First-principles data

At the r²SCAN level, ZrAl3-type InPd$_3$ shows a vibrational free energy (50 K) of 23 meV/atom, a vibrational free energy (100 K) of 19 meV/atom, a vibrational free energy (200 K) of -5 meV/atom, a vibrational free energy (298 K) of -39 meV/atom, a vibrational free energy (600 K) of -190 meV/atom and a vibrational free energy (1000 K) of -449 meV/atom.
According to r²SCAN+rVV10, hexagonal MoWS$_4$ (space group P$\bar{6}$m2) has a vibrational free energy (50 K) of 54 meV/atom, a vibrational free energy (100 K) of 52 meV/atom, a vibrational free energy (200 K) of 43 meV/atom, a vibrational free energy (298 K) of 25 meV/atom, a vibrational free energy (600 K) of -70 meV/atom and a vibrational free energy (1000 K) of -252 meV/atom.
According to r²SCAN, cubic spinel cadmium indate has a vibrational free energy (50 K) of 57 meV/atom, a vibrational free energy (100 K) of 55 meV/atom, a vibrational free energy (200 K) of 44 meV/atom, a vibrational free energy (298 K) of 25 meV/atom, a vibrational free energy (600 K) of -72 meV/atom and a vibrational free energy (1000 K) of -256 meV/atom.
At the r²SCAN level, orthorhombic IrMn$_2$ (space group Cmcm) shows a vibrational free energy (50 K) of 33 meV/atom, a vibrational free energy (100 K) of 30 meV/atom, a vibrational free energy (200 K) of 13 meV/atom, a vibrational free energy (298 K) of -15 meV/atom, a vibrational free energy (600 K) of -142 meV/atom and a vibrational free energy (1000 K) of -370 meV/atom.
According to r²SCAN, orthorhombic BiBa$_2$F$_8$ (space group Imm2) has a vibrational free energy (50 K) of 37 meV/atom, a vibrational free energy (100 K) of 33 meV/atom, a vibrational free energy (200 K) of 15 meV/atom, a vibrational free energy (298 K) of -12 meV/atom, a vibrational free energy (600 K) of -139 meV/atom and a vibrational free energy (1000 K) of -366 meV/atom.
At the r²SCAN level, MgSeO4 (space group Pnma) shows a vibrational free energy (50 K) of 78 meV/atom, a vibrational free energy (100 K) of 77 meV/atom, a vibrational free energy (200 K) of 69 meV/atom, a vibrational free energy (298 K) of 53 meV/atom, a vibrational free energy (600 K) of -26 meV/atom and a vibrational free energy (1000 K) of -186 meV/atom.
According to r²SCAN, Zr5NiSb3 (space group P63/mcm) has a vibrational free energy (50 K) of 27 meV/atom, a vibrational free energy (100 K) of 24 meV/atom, a vibrational free energy (200 K) of 4 meV/atom, a vibrational free energy (298 K) of -28 meV/atom, a vibrational free energy (600 K) of -167 meV/atom and a vibrational free energy (1000 K) of -411 meV/atom.
At the r²SCAN level, monoclinic Sr$_2$Te$_3$O$_8$ (space group C2/c) shows a vibrational free energy (50 K) of 56 meV/atom, a vibrational free energy (100 K) of 53 meV/atom, a vibrational free energy (200 K) of 37 meV/atom, a vibrational free energy (298 K) of 13 meV/atom, a vibrational free energy (600 K) of -99 meV/atom and a vibrational free energy (1000 K) of -303 meV/atom.
At the r²SCAN level, ZrGe2O6 (space group C2/c) shows a vibrational free energy (50 K) of 75 meV/atom, a vibrational free energy (100 K) of 74 meV/atom, a vibrational free energy (200 K) of 64 meV/atom, a vibrational free energy (298 K) of 48 meV/atom, a vibrational free energy (600 K) of -36 meV/atom and a vibrational free energy (1000 K) of -201 meV/atom.
According to r²SCAN, orthorhombic InAuCa (space group Pnma) has a vibrational free energy (50 K) of 19 meV/atom, a vibrational free energy (100 K) of 12 meV/atom, a vibrational free energy (200 K) of -16 meV/atom, a vibrational free energy (298 K) of -56 meV/atom, a vibrational free energy (600 K) of -222 meV/atom and a vibrational free energy (1000 K) of -503 meV/atom.
According to r²SCAN, cubic SnCu$_3$Ba$_4$O$_9$ (space group Pm$\bar{3}$n) has a vibrational free energy (50 K) of 48 meV/atom, a vibrational free energy (100 K) of 46 meV/atom, a vibrational free energy (200 K) of 33 meV/atom, a vibrational free energy (298 K) of 11 meV/atom, a vibrational free energy (600 K) of -97 meV/atom and a vibrational free energy (1000 K) of -297 meV/atom.
At the r²SCAN+U level, rhombohedral TiCr$_2$NiO$_6$ (space group R3) shows a vibrational free energy (50 K) of 74 meV/atom, a vibrational free energy (100 K) of 74 meV/atom, a vibrational free energy (200 K) of 68 meV/atom, a vibrational free energy (298 K) of 56 meV/atom, a vibrational free energy (600 K) of -15 meV/atom and a vibrational free energy (1000 K) of -164 meV/atom.
At the r²SCAN+U+rVV10 level, CdCl2-type NiI2 (space group R-3m) shows a vibrational free energy (50 K) of 19 meV/atom, a vibrational free energy (100 K) of 12 meV/atom, a vibrational free energy (200 K) of -16 meV/atom, a vibrational free energy (298 K) of -55 meV/atom, a vibrational free energy (600 K) of -221 meV/atom and a vibrational free energy (1000 K) of -501 meV/atom.
At the r²SCAN level, Sc2WO6 (space group P321) shows a vibrational free energy (50 K) of 71 meV/atom, a vibrational free energy (100 K) of 69 meV/atom, a vibrational free energy (200 K) of 62 meV/atom, a vibrational free energy (298 K) of 47 meV/atom, a vibrational free energy (600 K) of -33 meV/atom and a vibrational free energy (1000 K) of -195 meV/atom.
According to r²SCAN, tetragonal Bi$_2$HoO$_4$Br (space group P4/mmm) has a vibrational free energy (50 K) of 46 meV/atom, a vibrational free energy (100 K) of 43 meV/atom, a vibrational free energy (200 K) of 27 meV/atom, a vibrational free energy (298 K) of 2 meV/atom, a vibrational free energy (600 K) of -115 meV/atom and a vibrational free energy (1000 K) of -328 meV/atom.
At the r²SCAN+U level, monoclinic FeBaF$_5$ (space group P2$_1$/c) shows a vibrational free energy (50 K) of 46 meV/atom, a vibrational free energy (100 K) of 43 meV/atom, a vibrational free energy (200 K) of 28 meV/atom, a vibrational free energy (298 K) of 5 meV/atom, a vibrational free energy (600 K) of -109 meV/atom and a vibrational free energy (1000 K) of -316 meV/atom.